Al3Hf2NiRh2Ti in Amm2, neutral v_Al (4-fold site), vs. pure elements, 27 atoms/cell
functional: DFT (PBEsol)
formation energy E_f: 3.0 eV

Ba4GeI2Te in P2/m, neutral Ge_Te, vs. pure elements, 32 atoms/cell
functional: PET-OMat-S (machine-learned potential)
formation energy E_f: 3.1 eV

Cd5MgTe6 in P2, neutral Mg_i, vs. pure elements, 24 atoms/cell
functional: r2SCAN meta-GGA
remark: doubtful
formation energy E_f: 1.9 eV

CsK2Cu3Sb2 in R-3m, neutral Cs vacancy, 32-atom cell, from the pure elements
functional: HSE06 hybrid DFT
remark: doubtful: it includes the strain energy of another functional's geometry
formation energy E_f: 2.2 eV

SnSi4Ge5 in Imm2, neutral Sn-on-Ge antisite (site 2 of 5), 30-atom cell, from the pure elements
functional: DFT (PBEsol)
formation energy E_f: 0.3 eV

Sc2ZnZr in P4/mmm, neutral Zr_Zn, vs. pure elements, 32 atoms/cell
functional: HSE06 hybrid DFT
remark: doubtful: it includes the strain energy of another functional's geometry
formation energy E_f: 2.7 eV

CdO6Zn5 in C222, neutral v_Zn (site 2 of 3), vs. pure elements, 24 atoms/cell
functional: MS-B86bl
remark: doubtful: it includes the strain energy of another functional's geometry
formation energy E_f: 5.0 eV

ordered In0.5Ga0.5Se0.75Te0.25 in Cm, neutral v_Te, vs. pure elements, 48 atoms/cell
functional: r2SCAN+D3(BJ)
formation energy E_f: 2.5 eV

ordered Mg0.5Cd0.5Sn2O3 in Cm, neutral v_O (next to 1 Cd, 1 Mg and 2 Sn), vs. pure elements, 36 atoms/cell
functional: DFT-LDA
remark: doubtful: it includes the strain energy of another functional's geometry
formation energy E_f: 4.6 eV

Cl5Cs2OTa in I4mm, neutral Ar_i, vs. pure elements, 36 atoms/cell
functional: r2SCAN meta-GGA
formation energy E_f: 0.7 eV

Ge8SiSn3 in Cm, neutral Sn_i, vs. pure elements, 36 atoms/cell
functional: r2SCAN meta-GGA
remark: doubtful
formation energy E_f: 3.1 eV

La2Cu6P3 in P31m, neutral La interstitial, 33-atom cell, from the pure elements
functional: r2SCAN+D3(BJ)-ATM+SOC
remark: doubtful: it includes the strain energy of another functional's geometry
formation energy E_f: 3.3 eV

Al7Y3Zn2 in R-3m, neutral Al_Zn, vs. pure elements, 48 atoms/cell
functional: r2SCAN+SOC
formation energy E_f: 0.5 eV

ordered NbWS0.5Te3.5 in P3m1, neutral Nb_W (next to 3 S and 3 Te), vs. pure elements, 36 atoms/cell
functional: MACE-MPA-0 (machine-learned potential)
remark: doubtful: it includes the strain energy of another functional's geometry
formation energy E_f: -1.5 eV

As2Cs2HgK2 in R-3m, neutral Cs_K, vs. pure elements, 28 atoms/cell
functional: HSE06 hybrid DFT
remark: doubtful: it includes the strain energy of another functional's geometry
formation energy E_f: 0.1 eV

Pt2ScSrZn in I-4m2, neutral Pt_i, vs. pure elements, 25 atoms/cell
functional: r2SCAN meta-GGA
formation energy E_f: 1.0 eV

ordered Cs0.5Rb0.5MgBi in P4mm, neutral v_Bi (site 2 of 2), vs. pure elements, 48 atoms/cell
functional: r2SCAN meta-GGA
formation energy E_f: 3.4 eV

MoZn3 in Pm-3m, neutral v_Zn, 32-atom simulation cell, Zn-rich chemical potentials
functional: SOGGA11
remark: doubtful
formation energy E_f: 1.4 eV

MoNi2Ti3 in P4/mmm, neutral Ti_Ni, vs. pure elements, 24 atoms/cell
functional: DFT (PBEsol)
formation energy E_f: 1.1 eV

AgBa2O6Sb in I4/m, neutral v_O (5-fold site), vs. pure elements, 50 atoms/cell
functional: HSE06 hybrid DFT
formation energy E_f: 1.3 eV

Ag5Ga3Sr2 in P-4m2, neutral Ga_Ag (site 2 of 4), vs. pure elements, 30 atoms/cell
functional: HSE06 hybrid DFT
remark: doubtful: it includes the strain energy of another functional's geometry
formation energy E_f: -0.2 eV

B2GaTa5 in Fmmm, neutral v_Ga, vs. pure elements, 32 atoms/cell
functional: DFT-LDA
remark: doubtful: it includes the strain energy of another functional's geometry
formation energy E_f: 4.6 eV

Fe2K6O5 in Cm, neutral v_K (4-fold site), vs. pure elements, 26 atoms/cell
functional: TPSS
remark: doubtful: it includes the strain energy of another functional's geometry
formation energy E_f: -1.6 eV

La3PtSi3 in P-1, neutral v_Si (next to 2 Si), vs. pure elements, 28 atoms/cell
functional: r2SCAN meta-GGA
formation energy E_f: 2.3 eV